Simulation summary

We ran LAK on r²SCAN geometries on an O atom (bonded to 3 Ga; 1.75 Å from the defect) at an O vacancy holding two H (charge +2; as one H on metal and a hydroxyl; the missing O was bonded to 3 Ga; nearest metals Ga at 1.9 Å, Ga at 2.2 Å, Ga at 2.3 Å, In at 3.5 Å and Ga at 3.7 Å) in indium gallium oxide (amorphous, 1 In per 5 Ga) (remark: such values missed their lab check; a learned potential made the glass) and found that its oxygen-17 quadrupolar coupling C_Q is 5.37 MHz.
We ran HSE06 on r²SCAN geometries on an O atom (bonded to 3 In and 1 Ga; to 2 In and 1 Ga without the defect; 2.76 Å from the defect) at interstitial H (charge -1; as a hydroxyl; nearest metals Ga at 2.5 Å, In at 2.7 Å, In at 2.8 Å, In at 3.0 Å and Ga at 3.0 Å) in amorphous indium gallium zinc oxide with an atomic ratio of In:Ga:Zn = 2:3:1 (remark: such values missed their lab check; a learned potential made the glass; it may ionize in a larger cell; metals trap two of the electrons, and in HSE06 such forms are almost never as stable as charge +1) and found that its oxygen-17 quadrupolar coupling C_Q is -3.07 MHz.